DFT results

beta-SrHN (010) surface, 3.9 Å film / HSE12 (remark: doubtful: it includes the strain energy of another functional's geometry) / surface energy 0.57 J/m²
Ga₂AlN₂As (100) surface [Imm2, orthorhombic], 3.4 Å film / HSE (remark: doubtful: it includes the strain energy of another functional's geometry) / surface energy 0.60 J/m²
Y₃Cu₄Si₂ (001) surface [C2/m, monoclinic], 15.3 Å film / GGA-PBEsol (remark: doubtful: the cells may differ in a second way, such as a distortion that only some of them made, so their differences needn't come from the stated change) / surface energy 1.16 J/m²
SrAl (10-10) surface [P6₃/mmc, hexagonal], 7.7 Å film / r²SCAN / surface energy 0.84 J/m²
Zn₅SSe₂Te₂ (100) surface [I-4m2, tetragonal], 6.1 Å film / r²SCAN / surface energy 0.40 J/m²
Na₂CdSiSe₄ (100) surface [I-4, tetragonal], 16.7 Å film / r²SCAN (remark: doubtful: it includes the strain energy of another functional's geometry) / surface energy 0.28 J/m²
RbLiSe [P4/nmm], (100) surface, 16.0 Å film / PET-MAD-S 1.6 (machine-learned potential) / surface energy 0.39 J/m²
MgY₂Te₄ (110) surface [C2/m, monoclinic], 12.2 Å film / HSE / surface energy 0.48 J/m²
Hf₃Co₂Cu (110) surface [P4/mmm, tetragonal], 6.7 Å film / GGA-PBEsol / surface energy 1.90 J/m²
PdTi2Ge2 [P4/mbm], (100) surface, 12.8 Å film / optB88-vdW (remark: doubtful: it includes the strain energy of another functional's geometry) / surface energy 1.80 J/m²
CdHg₄STe₄ (100) surface [Imm2, orthorhombic], 9.0 Å film / Stillinger-Weber (force field) / surface energy 0.48 J/m²
La2TaN3O [Immm], (100) surface, 7.9 Å film / DFT-LDA (remark: doubtful: it includes the strain energy of another functional's geometry) / surface energy 1.30 J/m²
Sr₅CaZn₆ (100) surface [Cmmm, orthorhombic], 8.0 Å film / GGA-PBEsol / surface energy 0.65 J/m²
VPd [P4/nmm], (001) surface, 5.9 Å film / optB86b-vdW (remark: doubtful: it includes the strain energy of another functional's geometry) / surface energy 1.88 J/m²
BeHgS₂ (100) surface [Pmn2₁, orthorhombic], 3.7 Å film / r²SCAN+SOC (remark: doubtful: it includes the strain energy of another functional's geometry) / surface energy 0.25 J/m²
TlTaF6 [R-3m], (11-20) surface, 7.8 Å film / MS1 (remark: doubtful: it includes the strain energy of another functional's geometry) / surface energy 0.05 J/m²
YPdNiIn [F-43m], (110) surface, 7.0 Å film / MACE-MPA-0 (machine-learned potential) / surface energy 0.91 J/m²
Ta₅Rh₄Pt (110) surface [P4/mmm, tetragonal], 4.0 Å film / r²SCAN / surface energy 2.66 J/m²
CdPo (110) surface [F-43m, cubic], 9.5 Å film / r²SCAN+D3(BJ) (remark: doubtful: it includes the strain energy of another functional's geometry) / surface energy 0.30 J/m²
Cd₃Zn₂Te₅ (100) surface [I-4m2, tetragonal], 8.9 Å film / HISS (remark: doubtful: it includes the strain energy of another functional's geometry) / surface energy 0.28 J/m²
CdHgSSe (100) surface [Pmn2₁, orthorhombic], 4.2 Å film / HSE / surface energy 0.17 J/m²
Cd2Hg2STe3 [Cm], (010) surface, 9.0 Å film / GGA-PBEsol / surface energy 0.20 J/m²
PdNiTe (010) surface [Pnma, orthorhombic], 9.4 Å film / r²SCAN / surface energy 0.84 J/m²
SrCrNiP₂ (100) surface [I-4m2, tetragonal], 11.4 Å film / MACE-MPA-0 (machine-learned potential) / surface energy 1.28 J/m²